PBE predicts that Zr₅TaC₄ (space group P3m1) (pressure: 4.5 GPa) has a volume per atom of 15 Å^3/atom. GW (G₀W₀@PBE) predicts that TiSnS₄ (space group P3̄m1) (under biaxial strain of +1.6% in the (0001) plane) has a calculated minimum direct band gap of 1.437 eV. PBE+U gives Fe2V3NiO8 (space group Cm) a ΔHf of -2.1 eV atom⁻¹. PBEsol predicts that ordered RuGe₀.₅Si₀.₅ (space group P4/mmm) has a volume per atom of 13 Å^3/atom.